Computed values

r²SCAN+SOC gives FePt6Cu (P4/mmm, No. 123) a density of states within about 0.2 eV of the Fermi level of 0.769 states/eV per atom, a largest spin moment on one atom of 3.464 μB and a largest orbital moment on one atom, in size of 0.050 μB.